First-principles data

| compound | space group | system | method | remark | surface energy [J/m²] |
|---|---|---|---|---|---|
| SrTiF6 (strontium hexafluorotitanate) | R-3m | (11-20)-oriented surface, 10.7 Å film | PET-MAD-S 1.6+D3(BJ) (machine-learned potential) | - | 0.34 |
| hollandite-type manganese dioxide | - | (110)-oriented surface, 13.7 Å film | PBEsol | not the ground state | 0.77 |
| NaO2Cl | C2/c | (010)-oriented surface, 12.9 Å film | r2SCAN+rVV10 | - | 0.36 |
| Pt2FeZr5 | Pbam | (100)-oriented surface, 10.7 Å film | PET-OMat-S (machine-learned potential) | - | 1.27 |
| HfZrSn | P-62m | (10-10) surface, 20.0 Å film | PET-OMat-S (machine-learned potential) | - | 1.65 |
| CuSn2As3 | Cc | (010) surface, 12.4 Å film | optPBE-vdW | doubtful: it includes the strain energy of another functional's geometry | 0.67 |
| SnTi2 | Cmcm | (001)-oriented surface, 8.9 Å film | HSE06 | doubtful: it includes the strain energy of another functional's geometry | 1.72 |
| GaAuCr4C2 | P-6m2 | (11-20)-oriented surface, 4.3 Å film | PBEsol | - | 2.58 |
| NbTlNa2O4 | I-42m | (100)-oriented surface, 5.9 Å film | PBEsol | - | 0.45 |
| SrGeV2O8 | C2/m | (110)-oriented surface, 9.2 Å film | PET-OMAD-S (machine-learned potential) | - | 0.79 |
| Mn3Zr3Ge2Si | P-62m | (10-10)-oriented surface, 5.7 Å film | PBEsol | - | 2.35 |
| Mg5Ag4Cu | P4/mmm | (101) surface, 12.6 Å film | SG4 | doubtful: it includes the strain energy of another functional's geometry | 1.24 |
| Cu2Ag | P3_112 | (11-20)-oriented surface, 8.4 Å film | MACE-MPA-0 (machine-learned potential) | - | 1.09 |
| FeV4Ge3 | I4/mcm | (100)-oriented surface, 9.4 Å film | BEEF-vdW | doubtful: it includes the strain energy of another functional's geometry | 2.46 |
| Al5Ni4Ta | P4/mmm | (110)-oriented surface, 6.0 Å film | PBEsol | - | 1.97 |
| fcc neptunium dihydride | - | (111)-oriented surface, 8.9 Å film | CHGNet 0.3.0 (machine-learned potential) | not the ground state | 0.64 |
| ScTiAg4 | P4/mmm | (101) surface, 12.8 Å film | HSE06 | doubtful: it includes the strain energy of another functional's geometry | 1.45 |
| Ti6In2O | Fm-3m | (111) surface, 19.1 Å film | r2SCAN+rVV10 | - | 2.29 |
| Mo3Nb2Ti | Cmm2 | (010)-oriented surface, 6.8 Å film | r²SCAN | - | 2.64 |
| Y3IrAg2 | P-3m1 | (10-10) surface, 4.3 Å film | vdW-DF-C09 | doubtful: it includes the strain energy of another functional's geometry | 1.63 |
| TiAuAl | P-6m2 | (11-20) surface, 10.9 Å film | LDA | doubtful: it includes the strain energy of another functional's geometry | 1.96 |
| Al2SiSe | I-42d | (110) surface, 4.0 Å film | r²SCAN | - | 0.63 |
| AlB2-type chromium diboride | - | (11-20)-oriented surface, 7.4 Å film | BLYP | doubtful: it includes the strain energy of another functional's geometry | 1.64 |
| Pd3Co3Fe | Imm2 | (100)-oriented surface, 6.6 Å film | PET-OMat-S (machine-learned potential) | - | 1.86 |
| Ga2La3Ge4 | C2/m | (001)-oriented surface, 8.5 Å film | HISS | doubtful: it includes the strain energy of another functional's geometry | 0.64 |
| CrSc2H6 | Fm-3m | (111)-oriented surface, 7.5 Å film | HSE06 | - | 1.05 |
| Ca2Sr5 | C2/m | (010)-oriented surface, 8.7 Å film | PBEsol | - | 0.41 |
| Al2SbBi | I-42d | (110)-oriented surface, 13.3 Å film | sX-LDA | doubtful: it includes the strain energy of another functional's geometry | 0.63 |
| AuIn4Sb | R-3m | (11-20) surface, 4.6 Å film | PET-MAD-S 1.6 (machine-learned potential) | - | 0.51 |
| ordered CoGa0.2Al0.8 | P4/mmm | (110)-oriented surface, 6.0 Å film | LDA | doubtful: it includes the strain energy of another functional's geometry | 2.44 |
| ordered In0.25Al0.75As0.75Sb0.25 | Cm | (010)-oriented surface, 10.4 Å film | PET-MAD-S 1.6+D3(BJ) (machine-learned potential) | - | 0.82 |
| Ni3Y2B6 | Cmmm | (010)-oriented surface, 4.3 Å film | r²SCAN | - | 2.89 |